r2SCAN meta-GGA predicts that Ta2HfC3 (Immm) has an E_form of -0.90 eV/atom.

r2SCAN+D3(BJ) gives Tl3InH4S4 (P1, #1) an electron effective mass of 0.31 mₑ.

HSE06 hybrid DFT gives InGa2B2As5 (R3m, #160) (pressure: 1.5 GPa) a computed band gap of 0.25 eV.

DFT (PBEsol) predicts that Al5P2Sb2As (P1, #1) has an average ε∞ of 10.33 and a n∞ (orientational average) of 3.214.